DFT results

| Formula | Symmetry | Theory | Result | measured |
|---|---|---|---|---|
| cubic RbCaIrH6 | F-43m, cubic | r²SCAN | ε_s 12.8 | - |
| cubic potassium borofluoride (KBF4) | F-43m, cubic | HSE | theoretical band gap 9.41 eV | - |
| rhombohedral Tl3(TeO3)F | R3, rhombohedral | r²SCAN | net magnetic moment μ 0.00 μB/atom | - |
| KNO2 | Imm2 | r²SCAN | calculated density 1.92 g/cm³; energy relative to the most stable decomposition products 17 meV/atom; cohesive energy 3.81 eV/atom | KNO2 (phase not stated): density 1.92 g/cm³ (298 K) |